DFT results

| crystal | system | functional | remark | energy of the segregated solute minus that of the solute on a substitutional site in bulk Cu [eV] |
|---|---|---|---|---|
| Zr solute at the Σ3 (112)[1-10] STGB in fcc Cu | replacing the least crowded copper atom, one solute atom for every 0.63 nm² | r²SCAN | this method missed its lab check | -0.45 |